Computed values

EuFe2P2 (I4/mmm)
functional: r2SCAN
interband contribution to ε2 at 3 eV: 9.6
interband contribution to ε2 at 5 eV: 8.9